Simulation summary

## amorphous SiO$_{2}$ surface bearing 4.1 Si-CH$_{3}$ groups per square nanometer, etch step (*O)3Si(CH3) + HF(g) + HF(g) → (*O)3SiF + CH4(g) + HF(g) (HF replacing CH3, with a second HF as the proton's relay), at the Si that starts bonded to O at 1.61, O at 1.64, O at 1.66 and C at 1.84 Å, whose 1.84 Å bond breaks, 1.45 nm² cell
transition-state theory on HSE06-D3(BJ)//r2SCAN+rVV10 results
remark: r2SCAN+rVV10 missed its lab check on barriers; a higher saddle may lie on the way; may include the release of crowding strain; one patch of a glass that a learned potential made; one site of one small amorphous model
base-10 logarithm of the first-order rate constant in s⁻¹ for reaction of the adsorbed reactant at 25 °C: -30.3
base-10 logarithm of the first-order rate constant in s⁻¹ for reaction of the adsorbed reactant at 250 °C: -12.5
base-10 logarithm of the first-order rate constant in s⁻¹ for reaction of the adsorbed reactant at 600 °C: -3.1

## otherwise adsorbate-free Si(001)-(2×1), reaction GeH2* → GeH* + H* (decomposition of an adsorbed fragment; the group's H moves to a surface Si atom that is bonded to its site) bridging neighbouring atoms of two dimers in one row (Si and Si), 2.36 nm² cell
transition-state theory on HSE06-D3(BJ)//r2SCAN+rVV10 results
remark: r2SCAN+rVV10 missed its lab check on barriers; a state with two lone dangling bonds may have a lower, spin-polarized form
log10(k/s⁻¹) at 400 °C: 6.6
log10(k/s⁻¹) at 600 °C: 8.1
log10(k/s⁻¹) at 800 °C: 9.0
log10(k/s⁻¹) at 1000 °C: 9.7